{"compound": "RuIr", "space_group": "P-3m1", "system": "(10-10) surface, 9.4 Å film", "method": "WC", "average DOS within approximately ±0.2 eV of the Fermi level [states/eV per atom]": 1.361}
{"compound": "Nb3Ru4Cu", "space_group": "I4/mmm, #139", "system": "(100) slab, 11.0 Å film", "method": "DFT-HSE06", "average DOS within approximately ±0.2 eV of the Fermi level [states/eV per atom]": 0.402}
{"compound": "Sc2ZnAl2", "space_group": "P4/mbm, #127", "system": "(100) slab, 9.8 Å film", "method": "DFT-PBEsol", "average DOS within approximately ±0.2 eV of the Fermi level [states/eV per atom]": 0.890}
{"compound": "PdTe", "space_group": "R3m, #160", "system": "(11-20) slab, 11.0 Å film", "method": "vdW-DF-cx", "average DOS within approximately ±0.2 eV of the Fermi level [states/eV per atom]": 0.461}
{"compound": "HfFeGe", "space_group": "P4/nmm, #129", "system": "(100) slab, 9.6 Å film", "method": "vdW-DF-cx", "average DOS within approximately ±0.2 eV of the Fermi level [states/eV per atom]": 0.800, "spin polarisation of the electronic states near the Fermi level [%]": -14.38, "maximum atom-resolved spin moment [Bohr magnetons]": 1.481}
{"compound": "SnTe3", "space_group": "P4/nmm, #129", "system": "(001) slab, 12.9 Å film", "method": "DFT (LDA)", "remark": "doubtful", "average DOS within approximately ±0.2 eV of the Fermi level [states/eV per atom]": 0.568}
{"compound": "MgSc3Zn", "system": "(010) slab, about 10 Å thick ({001} on the underlying tetragonal axes), with Li for the outermost Sc", "method": "DFT-PBEsol", "average DOS within approximately ±0.2 eV of the Fermi level [states/eV per atom]": 0.827}
{"compound": "MgZr2Au3", "system": "(101) film, about 12 Å thick ({301} on the underlying tetragonal axes), with Ag for the outermost Au", "method": "DFT-PBEsol", "average DOS within approximately ±0.2 eV of the Fermi level [states/eV per atom]": 0.787}
{"compound": "HfTi2N2", "space_group": "Immm, #71", "system": "(010) slab, 4.1 Å film", "method": "DFT-HSE06", "average DOS within approximately ±0.2 eV of the Fermi level [states/eV per atom]": 0.499}
{"compound": "TaMoS2Se2", "space_group": "Pmc21, #26", "system": "freestanding sheet, 1 layer", "method": "optB88-vdW", "average DOS within approximately ±0.2 eV of the Fermi level [states/eV per atom]": 0.513}
{"compound": "B1 InSe", "method": "HSE12s", "average DOS within approximately ±0.2 eV of the Fermi level [states/eV per atom]": 0.458, "average electron speed at the Fermi level [10⁵ m/s]": 8.940}
{"compound": "Co3Al4", "space_group": "R-3m, #166", "system": "(0001) slab, 6.4 Å film", "method": "DFT (LDA)", "average DOS within approximately ±0.2 eV of the Fermi level [states/eV per atom]": 0.625}